Task: estimate the DFT (r2SCAN) result for amorphous Co67B18Fe15 (remark: a learned potential made the glass).
Answer: density 8.227 g/cm³, mean coordination 12.3, mean bond length 2.432 Å and formation energy 0.0220 eV/atom

Q: What does r²SCAN with HSE06's shift give for a-GaSbTe (atomic ratio Ga:Sb:Te = 14:21:65) (remark: a learned potential made the glass)?
A: The refractive index at 1550 nm is 4.292.

Task: estimate the r²SCAN with HSE06's shift result for a-Si31.3Ca3.1O65.6 (remark: a learned potential made the glass).
Answer: computed Tauc gap 7.12 eV and refractive index at 633 nm 1.499

Task: estimate the r²SCAN with HSE06's shift result for a-Sn24Zr9.3O66.7 (remark: a learned potential made the glass).
Answer: computed Tauc gap 3.24 eV and refractive index at 633 nm 2.072

Q: What does r²SCAN+rVV10 give for a-SbTeSe (atomic ratio Sb:Te:Se = 19:23:58) (remark: a learned potential made the glass)?
A: The density is 5.200 g/cm³, the Young's modulus is 18.5 GPa, the mean bond length is 2.625 Å and the formation energy is -0.0303 eV/atom.

Q: What does r²SCAN with HSE06's shift give for a-Si29.8B7.9O44.3N18.1 (remark: a learned potential made the glass)?
A: The computed Tauc gap is 5.55 eV and the refractive index at 633 nm is 1.618.

Q: What does DFT (r2SCAN) give for a-In17.8Sn13.4Si5.1O63.7 (remark: a learned potential made the glass)?
A: The static dielectric constant is 13.5.

Q: What does DFT (r2SCAN) give for amorphous Si62Ca32Y6 oxynitride with 47% N (remark: a learned potential made the glass)?
A: The static dielectric constant is 9.92.

Task: estimate the r²SCAN+rVV10 result for amorphous Sb13Te60S27 (remark: a learned potential made the glass).
Answer: density 5.147 g/cm³, Young's modulus 19.6 GPa, mean coordination 2.32, mean bond length 2.680 Å and formation energy 0.0285 eV/atom

Task: estimate the r²SCAN with HSE06's shift result for a-Ta18.7Ti8Nb3O70.3 (remark: a learned potential made the glass).
Answer: computed Tauc gap 4.23 eV and refractive index at 633 nm 2.177

Task: estimate the r²SCAN+rVV10 result for amorphous Ge40As6Se54 (remark: a learned potential made the glass).
Answer: density 4.562 g/cm³, Young's modulus 23.4 GPa, mean coordination 2.86, mean bond length 2.441 Å and formation energy -0.143 eV/atom

Task: estimate the DFT (r2SCAN) result for amorphous Al40Sn40In20 oxide (remark: a learned potential made the glass).
Answer: static dielectric constant 12.2

Task: estimate the DFT (r2SCAN) result for amorphous Ge48Te36Se16 (remark: a learned potential made the glass).
Answer: static dielectric constant 30.0

Q: What does r²SCAN+rVV10 give for a-Mg21.5Y15.1Hf6.5O57 (remark: a learned potential made the glass)?
A: The density is 5.136 g/cm³, the Young's modulus is 123 GPa, the mean coordination of the cations is 5.45, the mean bond length is 2.139 Å and the formation energy is -3.37 eV/atom.

Task: estimate the r²SCAN with HSE06's shift result for amorphous Sb38Ge26S36 (remark: a learned potential made the glass).
Answer: refractive index at 1550 nm 4.237

Task: estimate the DFT (r2SCAN) result for amorphous Zr47Al29Ta24 oxide (remark: a learned potential made the glass).
Answer: static dielectric constant 18.3

Task: estimate the DFT (r2SCAN) result for a-Hf20.9Sc9.6Ta3.8O65.7 (remark: a learned potential made the glass).
Answer: static dielectric constant 19.6

Task: estimate the r²SCAN+rVV10 result for a-Hf21.4La10.9Zr2.8O64.9 (remark: a learned potential made the glass).
Answer: density 8.021 g/cm³, Young's modulus 119 GPa, mean coordination of the cations 6.52, mean bond length 2.235 Å and formation energy -3.75 eV/atom

Q: What does r²SCAN with HSE06's shift give for a-Zr14.6La10.3Si7.1Al3.6O64.3 (remark: a learned potential made the glass)?
A: The computed Tauc gap is 5.54 eV and the refractive index at 633 nm is 1.961.

Q: What does a learned potential give for a-GeSbSeS (atomic ratio Ge:Sb:Se:S = 14:25:26.8:34.2)?
A: The density is 4.091 g/cm³, the number density is 33.86 atoms/nm³ and the mean coordination is 2.597.

Task: estimate the hybrid DFT (HSE06) result for amorphous As18Si11Te58.2Se12.8 (remark: a learned potential made the glass).
Answer: computed gap without tail states 1.49 eV

Q: What does r²SCAN+rVV10 give for a-GaAsSeS (atomic ratio Ga:As:Se:S = 20:22:36:22) (remark: a learned potential made the glass)?
A: The density is 4.121 g/cm³, the Young's modulus is 25.3 GPa, the mean coordination is 2.80, the mean bond length is 2.379 Å and the formation energy is -0.326 eV/atom.

Task: estimate the r²SCAN with HSE06's shift result for a-SiCN:H (45 at.% Si, 18 at.% C, 21 at.% N and 16 at.% H, density 2.093 g/cm³) (remark: a learned potential made the glass; this method failed a lab check: refractive index).
Answer: refractive index at 633 nm 2.258

Task: estimate the r²SCAN with HSE06's shift result for a-Si20.5B15.4O64.1 (remark: a learned potential made the glass).
Answer: computed Tauc gap 8.27 eV and refractive index at 633 nm 1.463

Q: What does DFT (r2SCAN) give for a-Sb2SeS (remark: a learned potential made the glass)?
A: The static dielectric constant is 29.6.

Task: estimate the a learned potential result for amorphous As51Se49.
Answer: number density 33.57 atoms/nm³ and mean coordination 2.518

Task: estimate the r²SCAN with HSE06's shift result for amorphous Hf81Al19 oxynitride with 27% N (remark: a learned potential made the glass).
Answer: computed Tauc gap 3.71 eV and refractive index at 633 nm 2.244

Task: estimate the hybrid DFT (HSE06) result for a-GeSiAsS (atomic ratio Ge:Si:As:S = 7:12:18:63) (remark: a learned potential made the glass).
Answer: computed gap without tail states 3.06 eV

Q: What does r²SCAN with HSE06's shift give for a-Al33.5La4.1Y3.3O55N4.1 (remark: a learned potential made the glass)?
A: The refractive index at 633 nm is 1.778.

Task: estimate the r²SCAN with HSE06's shift result for amorphous Al45Hf38La17 oxide (remark: a learned potential made the glass).
Answer: computed Tauc gap 5.87 eV and refractive index at 633 nm 1.906

Task: estimate the DFT (r2SCAN) result for amorphous Ta31Ti27Zr27Y15 oxide (remark: a learned potential made the glass).
Answer: static dielectric constant 21.8

Task: estimate the r²SCAN with HSE06's shift result for a-Hf17.2Ta11.8La2.9O68.2 (remark: a learned potential made the glass).
Answer: computed Tauc gap 4.95 eV and refractive index at 633 nm 2.119